First-principles data

[r2SCAN ΔSCF] InGaZnO4 (amorphous, low density, 5.24 g/cm³), metal atom (of those within 4 Å) whose 1s level changes most at interstitial H (charge +1) (remark: not checked against measurements; a learned potential made the glass; without the cell's charged background, about 0.2 eV higher per unit of positive charge; some sites include a lasting rearrangement of the glass): In 3d ⟨ΔEb⟩ over 6 In sites (zero at the mean In binding energy of the film without defects) = 0.22 eV, minimum In 3d core-level shift (CLS) across 6 In sites, referenced to the mean In binding energy in the defect-free film = -0.11 eV, XPS binding-energy shift of In 3d from the indium average in the defect-free film (highest value among 6 sites where the probed atom is In) = 0.65 eV, Zn 2p ⟨ΔEb⟩ over 14 Zn sites (zero at the mean Zn binding energy of the film without defects) = 0.37 eV, minimum Zn 2p core-level shift (CLS) across 14 Zn sites, referenced to the mean Zn binding energy in the defect-free film = -0.06 eV, XPS binding-energy shift of Zn 2p from the zinc average in the defect-free film (highest value among 14 sites where the probed atom is Zn) = 1.02 eV